compound, space group, case, functional, mean distance to the nearest neighbour [Å], distance between the film's outermost nuclei [Å], shortest distance between two atoms [Å]
PdCu2Sn2(11-20) slab, P-6m2, 4.4 Å film, DFT-r2SCAN, 2.649, 2.555, 2.633
Ti2Al3, I4/mmm, "(100) surface, 4.2 Å film", DFT-r2SCAN, 2.691, 2.739, 2.538